Calculated properties

According to GW (G₀W₀@HSE06), ZrPtS4 [P2/m] has a calculated smallest direct gap of 2.149 eV.

At the rev-vdW-DF2 level, arsenic monoselenide [P2_1/c] (at a pressure of 4 GPa) shows a calculated smallest direct gap of 0.665 eV.

At the rVV10+SOC level, SrPb2Te3 [P-3m1] shows a calculated smallest direct gap of 0.393 eV.

According to DFT (r2SCAN), Mg2SSe [I4_1/amd] has a calculated smallest direct gap of 2.922 eV.